Calculated properties

r2SCAN gives a near-interface Si dangling-bond defect backed by one N and two C at nitrided SiO2 on 4H-SiC(11-20) (0.6 Å into the 4H-SiC from interface 2, total charge +1, reaction: Si-H + H on an anion → bare Si + H2) (remark: one path at one site in one model; the reactants have a lower arrangement; the same calculation in HSE06 missed its lab check) a forward activation energy of 0.50 eV and a ΔE_rxn of 0.19 eV.